Calculated properties

With SevenNet-0 (machine-learned potential), we obtain for SBN50 (BaSrNb₄O₁₂) [P2/m] (remark: doubtful: the cell and its end members may not have kept one structure) a ΔH_mix relative to BaNb₂O₆ (Pbam) and SrNb₂O₆ (Pbam) of 3.558 meV atom⁻¹.